First-principles data

| formula | space group | system | method | vacuum work function [eV] |
|---|---|---|---|---|
| Al₂Ni(112̄0) | P3̄m1 | film 5.6 angstroms in thickness | GGA-PBEsol | 4.40 |
| silver | - | slab cut parallel to the (0001) plane, thickness ≈ 7 Å, Au substituted for the outermost Ag | RPBE | 4.84 |
| TaW₂(001) | Fmmm | film 13.6 angstroms in thickness | GGA-PBE | 4.81 |
| dizirconium silicide(101) | I4/mcm | film 6.2 angstroms in thickness | RPBE | 3.12 |